{"compound": "WSe3 (tungsten triselenide)", "space_group": "No. 14", "method": "DFT (PBEsol)", "remark": "without LO-TO splitting", "maximum zone-center phonon frequency (no LO-TO splitting) [cm^-1]": 283}